## HfN (space group P63/mmc), O_i^0 center, supercell size: 36 atoms, chemical potential limit: Hf-rich
DFT (PBE) results
remark: doubtful: it includes the strain energy of another functional's geometry
formation energy: -0.32 eV

## ordered W0.5Mo0.5 (space group Cmmm)
DFT (PBEsol) results
formation energy: 0.00 eV/atom